GLLB-SC run on trigonal Cd6S5Se (P3m1, trigonal) finished: CBM effective mass = 0.16 m₀
r2SCAN meta-GGA run on rhombohedral TiZrHf2O8 (R3m, rhombohedral), at a pressure of 6 GPa finished: CBM effective mass = 2.61 m₀
DFT-LDA run on monoclinic ScLi2AsS4 (C2/m, monoclinic) finished: CBM effective mass = 0.88 m₀
DFT-LDA run on W3MoSe8 (Imm2) (remark: doubtful) finished: CBM effective mass = 0.49 m₀